| Compound | Symmetry | Theory | Result |
|---|---|---|---|
| tetragonal Mn2Co4Sn2C | I4/mmm, #139 | r²SCAN | formation energy -0.02 eV/atom |
| trigonal Cr2Te3 | P-31c, #163 | r²SCAN | electric field gradient Vzz at Te 9.28 ×10²¹ V/m²; quadrupole asymmetry parameter for tellurium 0.17 |
| monoclinic Tl2AgPu3O12 | C2/m, #12 | r²SCAN | electron band mass 2.30 m_0 |
| orthorhombic Pd3Te2 | Cmcm, #63 | r²SCAN | 450 nm reflectance 43 %; 550 nm reflectance 57 %; 633 nm reflectance 66 %; 650 nm reflectance 67 % |